Task: estimate the WC result for PbSbS2Br (space group C2/m, No. 12) (uniaxial strain ε = -1% along [100]) (remark: doubtful).
Answer: orientationally averaged effective hole mass (harmonic average) 0.699 m_e

Q: What does WC give for Zn2ScAl3O8 (space group R-3m, No. 166)?
A: The orientationally averaged effective hole mass (harmonic average) is 1.348 m_e.

Q: What does r²SCAN give for AlF3 (space group Pm-3m) (-2% biaxial strain in the (001) plane) (remark: doubtful)?
A: The orientationally averaged effective hole mass (harmonic average) is 2.474 m_e.

Q: What does mBJ give for HfGeO4 (space group I41/a) (remark: doubtful)?
A: The orientationally averaged effective hole mass (harmonic average) is 1.669 m_e.

Task: estimate the DFT-LDA result for CdTe (cadmium telluride).
Answer: orientationally averaged effective hole mass (harmonic average) 0.110 m_e
In the lab, CdTe (F-43m) shows a hole mass of 0.66 m_e (zincblende, 77 K).

Task: estimate the SCAN result for Zr2Si3C5 (space group P3m1, No. 156).
Answer: orientationally averaged effective hole mass (harmonic average) 0.474 m_e

Q: What does GGA-PBE give for K3RbCr2O8 (space group P-3m1, No. 164) (remark: doubtful)?
A: The orientationally averaged effective hole mass (harmonic average) is 4.746 m_e.

Q: What does GGA-PBEsol give for Pb2AlNbO6 (space group P4/mmm, No. 123)?
A: The orientationally averaged effective hole mass (harmonic average) is 0.465 m_e.

Task: estimate the GGA-PBE result for monoclinic hafnium oxide (space group P21/c, No. 14) (uniaxial strain ε = -2% along [010]) (remark: doubtful).
Answer: orientationally averaged effective hole mass (harmonic average) 2.470 m_e

Task: estimate the GGA-PBEsol result for Na2Zn2CSe (space group P4mm, No. 99) (uniaxial strain ε = +2.4% along [001]).
Answer: orientationally averaged effective hole mass (harmonic average) 0.778 m_e, E(ε) − E(0) 0.463 meV atom⁻¹ and uniaxial tensile stress (negative in compression) 0.791 GPa

Task: estimate the GGA-PBE result for half-Heusler HfNiSi ((001) plane strained biaxially by -1.5%).
Answer: orientationally averaged effective hole mass (harmonic average) 0.627 m_e, E(ε) − E(0) 7.348 meV atom⁻¹ and half-trace of the in-plane stress tensor (compression negative) -4.667 GPa

Q: What does rev-vdW-DF2 give for ordered MoS0.25Se1.75 (space group P3m1, No. 156) (biaxially strained by +2% in the (0001) plane, cell otherwise fixed)?
A: The orientationally averaged effective hole mass (harmonic average) is 1.043 m_e, the E(ε) − E(0) is 10.39 meV atom⁻¹ and the half-trace of the in-plane stress tensor (compression negative) is 4.149 GPa.